Simulation summary

HISS+SOC run on Mg₂LaZn₂ (space group I4/mmm, #139), (110) in-plane biaxial strain of -3% finished: density of states within about 0.2 eV of the Fermi level = 0.629 states/eV per atom, mean in-plane stress, positive in tension = -3.664 GPa
LAK run on TiMo₂TaSi₄ (space group Pmm2, #25) finished: density of states within about 0.2 eV of the Fermi level = 0.425 states/eV per atom